Computed values

AB-type thermal ALD process for NiAl on NiAl(110) terminated by both Al and Ni atoms (A = Ni(Me-amd)2, B = Al(CH₃)₃), doses: 10 Pa for 2 s then 100 Pa for 10 s, with 5 s purges, Me-amd: N,N'-dimethylacetamidinate by a mean-field microkinetic model on r²SCAN+rVV10//rev-vdW-DF2 (worse than guessing on published processes) (remark: this model missed its lab check; growth from the precursor alone may be false; the precursor already loosens a ligand as it lands; the model has no sink for the precursor's carbon, so any that stays limits growth; no growth of NiAl, with solid C favoured; that may be false, as this functional puts deposition too far uphill; not yet steady) => net Al gain per ALD cycle at a substrate temperature of 300 °C 0.039 atoms/nm², net Ni gain per ALD cycle at a substrate temperature of 300 °C 0.00 atoms/nm²
thermal ALD of RuAl on Al-terminated RuAl(100) from Ru(CO)5, then Al(CH3)3, doses: 10 Pa for 2 s then 100 Pa for 10 s, with 5 s purges by a mean-field microkinetic model on rev-vdW-DF2 (worse than guessing on published processes) (remark: this model missed its lab check; growth from the precursor alone may be false; the model has no sink for the precursor's carbon, so any that stays limits growth; unlimited, CVD-like growth from an endless supply of gas, off the film's composition, with solid C favoured; the co-reactant alone keeps depositing its own metal) => net Al gain per ALD cycle at a substrate temperature of 400 °C 3.6 atoms/nm², net Ru gain per ALD cycle at a substrate temperature of 400 °C 0.16 atoms/nm²
Al₃Ti film grown by thermal ALD from sequential TiCl₄ and AlH(CH₃)₂ exposures, in that order, on Al-terminated Al₃Ti(110), doses: 10 Pa for 2 s then 100 Pa for 10 s, with 5 s purges by a mean-field microkinetic model on RPBE//rev-vdW-DF2 (worse than guessing on published processes) (remark: this model missed its lab check; saturation is unsure, as dense layers rebuild the surface; the cycles deposit an excess of the co-reactant's metal; the amount may depend on the film's assumed reach; the co-reactant alone keeps depositing its own metal) => net Al gain per ALD cycle at a substrate temperature of 200 °C 11000 atoms/nm², net Ti gain per ALD cycle at a substrate temperature of 200 °C 0.00 atoms/nm², net Al gain per ALD cycle at a substrate temperature of 300 °C 24000 atoms/nm², net Ti gain per ALD cycle at a substrate temperature of 300 °C 0.00 atoms/nm², net Al gain per ALD cycle at a substrate temperature of 400 °C 25000 atoms/nm², net Ti gain per ALD cycle at a substrate temperature of 400 °C 0.00 atoms/nm²
thermal ALD of RhAl on Al/Rh-terminated RhAl(110) from Rh(Me-amd)(CO)2, then Al(C2H5)3, doses: 10 Pa for 2 s then 100 Pa for 10 s, with 5 s purges, Me-amd: N,N'-dimethylacetamidinate by a mean-field microkinetic model on RPBE//rev-vdW-DF2 (worse than guessing on published processes) (remark: this model missed its lab check; growth from the precursor alone may be false; the precursor already loosens a ligand as it lands; the model has no sink for the precursor's carbon, so any that stays limits growth; unlimited, CVD-like growth from an endless supply of gas, off the film's composition, with solid C favoured) => net Al gain per ALD cycle at a substrate temperature of 400 °C 0.016 atoms/nm², net Rh gain per ALD cycle at a substrate temperature of 400 °C 40000 atoms/nm²
thermal ALD of IrAl on Al/Ir-terminated IrAl(110) from IrF6, then Al(CH3)3, doses: 10 Pa for 2 s then 100 Pa for 10 s, with 5 s purges by a mean-field microkinetic model on RPBE//rev-vdW-DF2 (worse than guessing on published processes) (remark: this model missed its lab check; saturation is unsure, as dense layers rebuild the surface; no growth of IrAl, with solid C favoured; that may be false, as this functional puts deposition too far uphill; not yet steady) => net Al gain per ALD cycle at a substrate temperature of 100 °C -0.018 atoms/nm², net Ir gain per ALD cycle at a substrate temperature of 100 °C 0.00 atoms/nm², net Al gain per ALD cycle at a substrate temperature of 200 °C 0.00 atoms/nm², net Ir gain per ALD cycle at a substrate temperature of 200 °C 0.053 atoms/nm², net Al gain per ALD cycle at a substrate temperature of 300 °C 0.00 atoms/nm², net Ir gain per ALD cycle at a substrate temperature of 300 °C 0.0066 atoms/nm²
thermal ALD of CoAl on Al/Co-terminated CoAl(110) from Co(iPr-dad)2, then Al(C2H5)3, doses: 10 Pa for 2 s then 100 Pa for 10 s, with 5 s purges, iPr-dad: 1,4-diisopropyl-1,4-diazabutadiene by a mean-field microkinetic model on rev-vdW-DF2 (worse than guessing on published processes) (remark: this model missed its lab check; the model has no sink for the precursor's carbon, so any that stays limits growth; no growth of CoAl, with solid C favoured; that may be false, as this functional puts deposition too far uphill) => net Al gain per ALD cycle at a substrate temperature of 100 °C 0.00 atoms/nm², net Co gain per ALD cycle at a substrate temperature of 100 °C 0.00 atoms/nm²
thermal ALD of TiAl on Al-terminated γ-TiAl(110) from Ti(N(CH3)2)2Cl2, then Al(CH3)3, doses: 10 Pa for 2 s then 100 Pa for 10 s, with 5 s purges by a mean-field microkinetic model on r²SCAN+rVV10//rev-vdW-DF2 (worse than guessing on published processes) (remark: this model missed its lab check; growth from the precursor alone may be false; the model has no sink for the precursor's carbon, so any that stays limits growth; saturation is unsure, as dense layers rebuild the surface; the slab's lower magnetic state isn't used; no growth of TiAl, with solid TiC favoured; that may be false, as this functional puts deposition too far uphill; not yet steady) => net Al gain per ALD cycle at a substrate temperature of 100 °C -0.0054 atoms/nm², net Ti gain per ALD cycle at a substrate temperature of 100 °C 0.00 atoms/nm², net Al gain per ALD cycle at a substrate temperature of 200 °C 0.040 atoms/nm², net Ti gain per ALD cycle at a substrate temperature of 200 °C 0.015 atoms/nm²
thermal ALD of Al3Sc on Al/Sc-terminated Al3Sc(111) from ScCp3, then Al(CH3)2Cl, then H2, doses: 10 Pa for 2 s then 100 Pa for 10 s then 100 Pa for 10 s, with 5 s purges by a mean-field microkinetic model on rev-vdW-DF2 (worse than guessing on published processes) (remark: this model missed its lab check; the precursor already loosens a ligand as it lands; the model has no sink for the precursor's carbon, so any that stays limits growth; saturation is unsure, as dense layers rebuild the surface; no growth of Al3Sc, with solid Al4C3 favoured; that may be false, as this functional puts deposition too far uphill) => net Al gain per ALD cycle at a substrate temperature of 100 °C 0.00 atoms/nm², net Sc gain per ALD cycle at a substrate temperature of 100 °C 0.00 atoms/nm²
thermal ALD of CuAl2 on Al-terminated θ-CuAl2(001) from Cu(hfac)(vtms), then Al(N(CH3)2)3, then H2, doses: 10 Pa for 2 s then 100 Pa for 10 s then 100 Pa for 10 s, with 5 s purges, hfac: hexafluoroacetylacetonate, vtms: vinyltrimethylsilane, SiC5H12 by a mean-field microkinetic model on optB88-vdW//rev-vdW-DF2 (worse than guessing on published processes) (remark: this model missed its lab check; the model has no sink for the precursor's carbon, so any that stays limits growth; saturation is unsure, as dense layers rebuild the surface; no growth of CuAl2, with solid C favoured; that may be false, as this functional puts deposition too far uphill; not yet steady) => net Al gain per ALD cycle at a substrate temperature of 200 °C 0.00 atoms/nm², net Cu gain per ALD cycle at a substrate temperature of 200 °C 0.00 atoms/nm², net Al gain per ALD cycle at a substrate temperature of 300 °C -0.0079 atoms/nm², net Cu gain per ALD cycle at a substrate temperature of 300 °C 0.00 atoms/nm²
thermal atomic layer deposition of Al₃Ta from TaCl₅, followed by Al(CH₃)₃ and then H₂, on the Al-terminated Al₃Ta(110) surface, doses: 10 Pa for 2 s then 100 Pa for 10 s then 100 Pa for 10 s, with 5 s purges by a mean-field microkinetic model on rev-vdW-DF2 (worse than guessing on published processes) (remark: this model missed its lab check; saturation is unsure, as dense layers rebuild the surface; no growth of Al3Ta; that may be false, as this functional puts deposition too far uphill) => net Al gain per ALD cycle at a substrate temperature of 100 °C 0.00 atoms/nm², net Ta gain per ALD cycle at a substrate temperature of 100 °C 0.056 atoms/nm²